compound & space group & theory & calculated band gap E$_g$ [eV] \\
\hline
K3Li2Ti2F11 & C2/m & r2SCAN+U & 1.92 \\
TlCu$_2$As & I$\bar{4}$2d & HSE06 hybrid DFT & 0.00 \\
Mn$_3$Th$_2$Si & R$\bar{3}$m & r2SCAN meta-GGA & 0.00 \\
Bi$_4$TeS$_5$ & P2$_1$/m & r2SCAN+rVV10 & 1.37 \\